Computed values

With SevenNet-l3i5 (machine-learned potential), we obtain for a (100)-oriented surface of monoclinic NbWGe2Si2 (No. 12) (16.3 Å thick layer) a surface formation energy of 1.0 J/m2.

With PBEsol, we obtain for monoclinic Zr2TeSe3 (No. 8) an average volume per atom of 22 A^3/atom.

With HSE06, we obtain for a (100)-oriented surface of tetragonal Li2BaAs2 (No. 139) (11.2 Å thick layer) an average nearest-neighbour interatomic distance of 2.683 angstrom, a film thickness t from the outermost nuclear positions of 10.63 angstrom and a separation of the closest pair of atoms of 2.440 angstrom.

Calculations on Sn substituting for Si in Sr3SiO (Imma) (1 in 8) with SG4 yield a theoretical HOMO-LUMO energy gap ΔEHL of 0.074 eV.